Computed values

When Sb-site S (S_Sb) in KCdSb (P4/nmm, tetragonal) (1/8 substitution) is calculated with DFT-r2SCAN, the ΔE_sub is -0.44 eV.